Computed values

formula, symmetry, system, functional, remark, net magnetization [Bohr magnetons per atom]
CoNiIn2, P4/mmm, -, r2SCAN meta-GGA, -, 0.3
Mn2CrGaO5, P63/mmc, -, r2SCAN meta-GGA, -, 1.4
Ba2TiRuO6, P4/mmm, biaxially strained by -1% in the (001) plane, DFT-LDA, doubtful, 0.0
HgFeAl4S8, F-43m, -, r2SCAN+rVV10, -, 0.3
GdAuIn, P-62m, -, WC, -, 2.4
SrFe2HfO6, R3, biaxially strained by +3% in the (0001) plane, DFT (PBE), -, 0.0
SrMnV3O10, P-1, -, r2SCAN meta-GGA, -, 0.3
EuGeN2, P3m1, -, DFT (PBE), -, 1.7
BaMnSb2, I4/mmm, at 2 GPa, HSE06 hybrid DFT, -, 0.0
CdCrMnO4, C2/c, +3.6% [100]/[010] shear strain, DFT (PBEsol), -, 0.0
AlVN2H, P-6m2, -, SCAN, -, 0.2
NiV2O6, C2/m, -, DFT-LDA, -, 0.2
Co5Pd2, C2/m, +3% biaxial strain in the (100) plane, DFT (PBEsol), -, 1.3
MnZn3, Cmmm, -, PW91, not the ground state, 0.6
NaSrCoF6, P1, -, r2SCAN meta-GGA, -, 0.4
Sr2NbRuO6, C2/m, -, DFT (PBEsol), -, 0.1